Task: estimate the DFT-PBEsol result for NbVO5 (space group Ama2).
Answer: average distance from Nb to the nearest atom 1.705 Å